Calculated properties

Ge(001)-2x1:H, reaction Ga(CH3)3(g) + H* → Ga(CH3)2* + CH4(g) (exchange with a surface group; the two bonds swap partners) at a surface Ge atom, 2.56 nm² simulation cell
functional: ωB97M-V//r2SCAN+rVV10
remark: not checked against measurements
adsorption energy before reaction (negative if bound): -0.49 eV
reaction energy (from the separated reactants to the separated products): -1.08 eV
reaction energy (from the separated reactants to the adsorbed products, before desorption): -1.30 eV
desorption energy of the gaseous product: 0.22 eV

(101) face of α-cristobalite (SiO2) bearing 4.9 single silanols (≡Si–OH) per square nanometre, reaction O-AlMe(OiPr)* + H2O → O-AlMe(OH)* + iPrOH (co-reactant's ligand exchange; following O-H* + AlMe2(OiPr) → O-AlMe(OiPr)* + CH4; the grafted Al is bonded to one O and one OH of the surface), computational cell spanning 1.63 nm^2
functional: HSE06-D3(BJ)//r2SCAN+rVV10 with a CCSD(T) cluster correction
remark: not checked against measurements; includes a rearrangement of the surface
adsorption energy before reaction (negative if bound): -0.95 eV

Si(110), with one H on each top Si atom, etch step H2O2(g) → H2O (near the surface, with no covalent bond to it) + O (on the site's own Si and its neighbour Si), with the surface's Si-Si (the named bond) parted (the first reaction of H2O2 near the Si-Si chain bond of (*Si)(*SiH)2SiF), 1.25 nm² cell
functional: RPBE//r2SCAN+rVV10
remark: not checked against measurements
adsorption energy before reaction (negative if bound): 0.08 eV
reaction energy (from the separated reactants to the product): -4.19 eV